Simulation summary

AlAs4In3 (P-43m), Pt atom occupying an Al lattice site, ordered phase of the alloy by r²SCAN+rVV10 (remark: this charge state isn't settled) → Bader charge of the Pt atom in charge state +1 -0.32 e, Bader charge of the Pt atom in charge state 0 -0.32 e, Bader charge of the Pt atom in charge state -1 -0.39 e
GaAl3P4 (P-43m), interstitial Pt, an ordered alloy by r2SCAN → Bader charge of the Pt atom in charge state +2 -1.03 e, Bader charge of the Pt atom in charge state +1 -0.77 e, Bader charge of the Pt atom in charge state 0 -0.99 e